compound & space group & case & theory & remark & result \\
\hline
Hf3V2CN4 & P3m1 & on the lattice of Nb3V2CN4 & HLE17 & doubtful & net moment 0.3 μB per atom \\
tetragonal SnIn2Ni2Sb & P-4m2, no. 115 & in the Au2In2SnSb lattice & DFT (r2SCAN) & - & resistivity from phonons at 300 K (in the basal plane) 49.64 μΩ cm; resistivity from phonons at 300 K (along c) 74.39 μΩ cm; electron-phonon coupling constant λ 0.845; electrons' mean free path at 300 K 3.413 nm \\
hexagonal Pt3ZrSi2 & P6/mmm, no. 191 & in the ZrCo3Si2 lattice & HISS & - & density of states within about 0.2 eV of the Fermi level 0.314 states/eV per atom \\
rhombohedral Ga4PBi3 & R3m, no. 160 & - & DFT-LDA & doubtful: it includes the strain energy of another functional's geometry & energy of formation 0.0 eV per atom \\
tetragonal Ni5PTe2 & I4/mmm, no. 139 & - & rVV10 & without LO-TO splitting & top optical phonon 299 cm⁻¹ \\
rhombohedral BeRbK3Sb2 & R3m, no. 160 & - & DFT (r2SCAN) & - & calculated smallest direct gap 1.494 eV \\
monoclinic Au2ThRb2Te4 & C2/m, no. 12 & in the K2ThAu2Te4 lattice & r2SCAN50 & - & calculated band gap 3.2 eV \\
LiZn2GaCd & I-4m2 & - & AM05 & - & density of states within about 0.2 eV of the Fermi level 0.426 states/eV per atom \\
tetragonal Ga4PAs2Sb & P-4m2, no. 115 & - & DFT (r2SCAN) & - & hole mass (harmonic mean over directions) 0.124 m_e \\
α-AuTi & - & - & rev-vdW-DF2 & - & density of states within about 0.2 eV of the Fermi level 0.532 states/eV per atom; mean Fermi velocity 4.225 10⁵ m/s \\
BaAl2S4 & I422 & - & DFT (r2SCAN) & - & volume 26 Å³ per atom \\
tetragonal Ru2BaC2 & I4/mmm, no. 139 & - & hybrid DFT (HSE06) & without LO-TO splitting & top optical phonon 545 cm⁻¹ \\